Calculations on Li on Zn's site next to N on O's site in InGaZnO4 (P2/m) (with its cations ordered, in its lowest form at each charge) with HSE06 (remark: the pair may not be bound; not checked against measurements) yield a P_min (q = -2, EF at VBM), lowest principal value of the elastic dipole tensor Pij (P > 0 for expansion) of -6.5 eV, an intermediate principal value of the elastic dipole tensor (positive = expansive) for charge state -2, Fermi level at the VBM of 0.6 eV and a largest principal elastic dipole component, q = -2, Fermi level referenced to and set at the VBM (positive sign for lattice dilation) of 4.5 eV.